Simulation summary

amorphous InZnO_x (In/Zn = 1/5), Zn atom (bonded to 4 O; 2.87 Å from the defect) at interstitial H (charge -1; as H on metal; nearest metals In at 1.8 Å, Zn at 1.8 Å, Zn at 2.8 Å, Zn at 2.9 Å and Zn at 3.0 Å) by r2SCAN (remark: not checked against measurements; a learned potential made the glass; usually not the lowest form at this charge; without the cell's charged background, about 0.2 eV higher per unit of positive charge; with the core hole its sign may differ) => initial-state Zn 1s core-level binding energy shift relative to the Zn average in the defect-free film -0.23 eV, change in the atom's initial-state Zn 1s binding energy on introducing the defect 0.00 eV
Mo in place of one Al atom in the top plane of the Al/Ru-terminated RuAl(110) surface by rev-vdW-DF2 (remark: this method missed its lab check on pure metals) => Mo-for-Al substitution energy vs. solid molybdenum and aluminum 1.07 eV, ΔE_seg (this site minus the equivalent site at 4.2 Å depth) 0.49 eV
diamond cubic Si in Fd-3m, Pt on Si's site next to S on Si's site, charge 0, spin 1, about C3v symmetry, nucleus: Si with 4 Si at 2.36 Å, 7.7 Å from the atom with the most spin, mean of 6 alike by r2SCAN on HSE06 geometries (remark: the ground state is unsure; sensitive to the k-mesh; rough, as it's sensitive to the k-mesh; the isotropic part lacks core polarization) => isotropic HFCC of ²⁹Si -4.14 MHz, anisotropic HF interaction constant b for ²⁹Si (defined by A∥ = a + 2b) -0.87 MHz
initially clean Ru(0001) with 1.3 O atoms added per nm², recoil ejection of Ru from the surface, surface-normal outward recoil, Ru with 9 Ru-Ru / 1 Ru-O bonds to the surface, 1.09 Å below the topmost atom, lateral cell 0.76 nm², 0 K by r2SCAN molecular dynamics (remark: this method missed its lab check on differences between elements' cohesive energies; it probably has to squeeze past another atom; from the kinematics of one elastic head-on hit from behind, so not a sputtering threshold) => min. He ion impact energy for threshold recoil 61.5 eV, min. Ne ion impact energy for threshold recoil 16.2 eV, min. Ar ion impact energy for threshold recoil 11.1 eV, min. Kr ion impact energy for threshold recoil 9.09 eV, min. Xe ion impact energy for threshold recoil 9.16 eV, electron beam energy at the knock-on threshold 317 keV